Computed values

Formula & Space group & Method & Result & measured \\
\hline
Rb2NiS2 & #71 & PBE & D_calc 3.82 g/cm³; energy of cohesion 3.30 eV atom⁻¹ & - \\
double perovskite Sr2InOsO6 & - & r2SCAN & D_calc 7.29 g/cm³; formation energy with respect to competing phases -38 meV/atom; energy of cohesion 5.35 eV atom⁻¹ & - \\
Ba2AlRuO6 & #164 & r2SCAN & D_calc 6.31 g/cm³; formation energy with respect to competing phases -19 meV/atom; energy of cohesion 5.66 eV atom⁻¹ & - \\
aluminium fluoride & #65 & r2SCAN & D_calc 2.80 g/cm³; formation energy with respect to competing phases 51 meV/atom & AlF3 (trigonal, R-3c): density 3.1 g/cm³ \\
VMnSb & #189 & r2SCAN & D_calc 6.71 g/cm³; energy of cohesion 3.54 eV atom⁻¹; density of states at the Fermi energy 0.54 per eV per atom & - \\
FeIr & #123 & PBE & D_calc 15.58 g/cm³; energy of cohesion 6.23 eV atom⁻¹; density of states at the Fermi energy 0.88 per eV per atom & - \\
AlSeBr & #14 & r²SCAN+D4 & D_calc 3.66 g/cm³; formation energy with respect to competing phases -25 meV/atom & AlSeBr (monoclinic, P21/m): density 2.98 g/cm³ \\
indium selenoiodide & #156 & r²SCAN+rVV10 & D_calc 5.16 g/cm³; energy of cohesion 2.89 eV atom⁻¹ & InSeI (tetragonal, I41/a): density 4.69 g/cm³ (experimental density, not X-ray) \\